- bare Mo(110) surface, MoO2Cl2 adsorbed on a full inhibitor layer of phenol (bound by phenol → C6H5O* + ½ H2; 2.6 per nm²), surface cell area 1.54 nm²: transition-state theory on r²SCAN+rVV10 (remark: not checked against measurements; with estimated vibrations) Arrhenius activation energy of molecular desorption (400 °C) 0.97 eV, log10 of the prefactor of molecular desorption in s⁻¹ (400 °C) 18.2, log10 of the rate constant of molecular desorption in s⁻¹ (250 °C) 8.8, log10 of the rate constant of molecular desorption in s⁻¹ (400 °C) 10.9, log10 of the rate constant of molecular desorption in s⁻¹ (550 °C) 12.2
- bare Cu(111) surface, HfCl4 adsorbed on a full inhibitor layer of 3-hexyne (bound by hexyne → C6H9* + ½ H2; 2.7 per nm²), surface cell area 1.48 nm²: transition-state theory on rev-vdW-DF2//r²SCAN+rVV10 (remark: not checked against measurements; the inhibitors move aside, over an unknown barrier; with estimated vibrations) Arrhenius activation energy of molecular desorption (250 °C) 0.59 eV, log10 of the rate constant of molecular desorption in s⁻¹ (150 °C) 9.8, log10 of the rate constant of molecular desorption in s⁻¹ (250 °C) 11.2, log10 of the rate constant of molecular desorption in s⁻¹ (350 °C) 12.1
- methyl-functionalized amorphous SiO₂ (model of SiOCH) with 2.8 Si-CH₃/nm² and 1.4 OH/nm², bis(cyclopentadienyl)ruthenium adsorbed on a full inhibitor layer of bis(dimethylamino)dimethylsilane (bound by SiMe2(NMe2)2 + H* → SiC4H12N* + C2H7N; 0.7 per nm²), surface cell area 1.45 nm²: transition-state theory on HSE06-D3(BJ)//r²SCAN+rVV10 (remark: not checked against measurements; one patch of a glass that a learned potential made; the slab may have a lower form; with estimated vibrations) Arrhenius activation energy of molecular desorption (250 °C) 0.60 eV, log10 of the rate constant of molecular desorption in s⁻¹ (150 °C) 9.1, log10 of the rate constant of molecular desorption in s⁻¹ (250 °C) 10.5, log10 of the rate constant of molecular desorption in s⁻¹ (350 °C) 11.4
- O-covered TiN(111) (1 ML O in the sites the next N layer would occupy), 1/3 of the O carrying H, tetrakis(dimethylamido)hafnium adsorbed on a full inhibitor layer of trimethoxy(propyl)silane (bound by Si(nPr)(OMe)3 + H* → SiC5H13O2* + CH4O; 1.8 per nm²), surface cell area 1.62 nm²: transition-state theory on optB88-vdW//r²SCAN+rVV10 (remark: not checked against measurements; with estimated vibrations) Arrhenius activation energy of molecular desorption (250 °C) 1.11 eV, log10 of the rate constant of molecular desorption in s⁻¹ (150 °C) 5.9, log10 of the rate constant of molecular desorption in s⁻¹ (250 °C) 8.4, log10 of the rate constant of molecular desorption in s⁻¹ (350 °C) 10.1
- amorphous Si₃N₄ with 4.3×10¹⁴ cm⁻² NH₂ and 4.3×10¹⁴ cm⁻² NH, tricarbonyl(2,3-dimethylbutadiene)ruthenium adsorbed, surface cell area 1.16 nm²: transition-state theory on ωB97M-V//r²SCAN+rVV10 (remark: not checked against measurements; one patch of a glass that a learned potential made; the slab has a lower form) Arrhenius activation energy of molecular desorption (250 °C) 0.74 eV, log10 of the rate constant of molecular desorption in s⁻¹ (150 °C) 9.1, log10 of the rate constant of molecular desorption in s⁻¹ (250 °C) 10.8, log10 of the rate constant of molecular desorption in s⁻¹ (350 °C) 11.9, log10 of the rate constant of molecular desorption in s⁻¹ (450 °C) 12.7
- non-crystalline HfO₂ with 6.7 surface OH groups per square nanometer, trimethylindium adsorbed, surface cell area 1.19 nm²: transition-state theory on optB88-vdW//r²SCAN+rVV10 (remark: not checked against measurements; one patch of a glass that a learned potential made) Arrhenius activation energy of molecular desorption (250 °C) 1.06 eV, log10 of the rate constant of molecular desorption in s⁻¹ (150 °C) 5.7, log10 of the rate constant of molecular desorption in s⁻¹ (250 °C) 8.1, log10 of the rate constant of molecular desorption in s⁻¹ (350 °C) 9.7, log10 of the rate constant of molecular desorption in s⁻¹ (450 °C) 10.9
- bare W(110) surface, bis(ethylcyclopentadienyl)ruthenium adsorbed on a full inhibitor layer of butanal (bound by butanal → C4H7O* + ½ H2; 4.0 per nm²), less one molecule per cell,, surface cell area 1.48 nm²: transition-state theory on r²SCAN+rVV10 (remark: not checked against measurements; with estimated vibrations) Arrhenius activation energy of molecular desorption (250 °C) 0.87 eV, log10 of the prefactor of molecular desorption in s⁻¹ (250 °C) 18.2, log10 of the rate constant of molecular desorption in s⁻¹ (150 °C) 7.9, log10 of the rate constant of molecular desorption in s⁻¹ (250 °C) 9.9, log10 of the rate constant of molecular desorption in s⁻¹ (350 °C) 11.2
- bare Ru(0001) surface, hexafluoroacetylacetone (enol) adsorbed, surface cell area 1.01 nm²: transition-state theory on rev-vdW-DF2//r²SCAN+rVV10 (remark: this method missed its lab check on desorption) Arrhenius activation energy of molecular desorption (250 °C) 2.19 eV, log10 of the rate constant of molecular desorption in s⁻¹ (150 °C) -6.2, log10 of the rate constant of molecular desorption in s⁻¹ (250 °C) -1.2, log10 of the rate constant of molecular desorption in s⁻¹ (350 °C) 2.1, log10 of the rate constant of molecular desorption in s⁻¹ (450 °C) 4.6
- W native oxide, modeled as a-WO₃ with 4.1 OH/nm², tetrakis(dimethylamido)hafnium adsorbed on a full inhibitor layer of trimethoxy(propyl)silane (bound by Si(nPr)(OMe)3 + H* → SiC5H13O2* + CH4O; 2.0 per nm²), less one molecule per cell,, surface cell area 1.46 nm²: transition-state theory on rev-vdW-DF2//r²SCAN+rVV10 (remark: not checked against measurements; one patch of a glass that a learned potential made; with estimated vibrations) Arrhenius activation energy of molecular desorption (250 °C) 0.90 eV, log10 of the rate constant of molecular desorption in s⁻¹ (150 °C) 8.4, log10 of the rate constant of molecular desorption in s⁻¹ (250 °C) 10.5, log10 of the rate constant of molecular desorption in s⁻¹ (350 °C) 11.8
- non-crystalline Ta₂O₅ with 4.7 surface OH groups per square nanometer, (2,4-dimethylpentadienyl)(ethylcyclopentadienyl)ruthenium adsorbed, surface cell area 1.27 nm²: transition-state theory on optB88-vdW//r²SCAN+rVV10 (remark: not checked against measurements; one patch of a glass that a learned potential made; the slab has a lower form) Arrhenius activation energy of molecular desorption (250 °C) 1.48 eV, log10 of the rate constant of molecular desorption in s⁻¹ (150 °C) 1.1, log10 of the rate constant of molecular desorption in s⁻¹ (250 °C) 4.5, log10 of the rate constant of molecular desorption in s⁻¹ (350 °C) 6.8, log10 of the rate constant of molecular desorption in s⁻¹ (450 °C) 8.4
- bare amorphous Al2O3, RuO4 adsorbed, 1.11 nm² cell: transition-state theory on HSE06-D3(BJ)//r²SCAN+rVV10 (remark: not checked against measurements; one patch of a glass that a learned potential made) Arrhenius activation energy of molecular desorption (250 °C) 1.32 eV, log10 of the rate constant of molecular desorption in s⁻¹ (150 °C) 1.8, log10 of the rate constant of molecular desorption in s⁻¹ (250 °C) 4.8, log10 of the rate constant of molecular desorption in s⁻¹ (350 °C) 6.8, log10 of the rate constant of molecular desorption in s⁻¹ (450 °C) 8.3
- amorphous TiO2 with 4.1 OH per nm², tricarbonyl(trimethylenemethane)ruthenium adsorbed on a full inhibitor layer of pyridine (bound by pyridine + H* → C5H6N*; 1.4 per nm²), less one molecule per cell,, 1.46 nm² cell: transition-state theory on ωB97M-V//r²SCAN+rVV10 (remark: not checked against measurements; one patch of a glass that a learned potential made; with estimated vibrations) Arrhenius activation energy of molecular desorption (250 °C) 0.58 eV, log10 of the rate constant of molecular desorption in s⁻¹ (150 °C) 10.6, log10 of the rate constant of molecular desorption in s⁻¹ (250 °C) 12.0, log10 of the rate constant of molecular desorption in s⁻¹ (350 °C) 12.9
- OH-covered wurtzite CoO(0001) (5.7 bridging OH/nm²) as a model for the native oxide on Co, bis(ethylcyclopentadienyl)ruthenium adsorbed on a full inhibitor layer of aniline (bound by aniline + OH* → C6H6N* + H2O; 3.6 per nm²), surface cell area 1.40 nm²: transition-state theory on optB88-vdW//r²SCAN+rVV10 (remark: not checked against measurements; this method nearly closes the oxide's gap; with estimated vibrations) Arrhenius activation energy of molecular desorption (250 °C) 0.85 eV, log10 of the rate constant of molecular desorption in s⁻¹ (150 °C) 8.1, log10 of the rate constant of molecular desorption in s⁻¹ (250 °C) 10.0, log10 of the rate constant of molecular desorption in s⁻¹ (350 °C) 11.3
- clean (001) surface of C54-TiSi₂, tricarbonyl(trimethylenemethane)ruthenium adsorbed on a full inhibitor layer of (dimethylamino)trimethylsilane (bound by SiMe3(NMe2) → SiC3H9* + C2H6N*; 1.3 per nm²), less one molecule per cell,, surface cell area 1.57 nm²: transition-state theory on rev-vdW-DF2//r²SCAN+rVV10 (remark: not checked against measurements; the adsorbed molecule has taken so much charge that it has all but reacted; the slab has a lower form; with estimated vibrations) Arrhenius activation energy of molecular desorption (250 °C) 2.88 eV, log10 of the rate constant of molecular desorption in s⁻¹ (150 °C) -15.2, log10 of the rate constant of molecular desorption in s⁻¹ (250 °C) -8.6, log10 of the rate constant of molecular desorption in s⁻¹ (350 °C) -4.1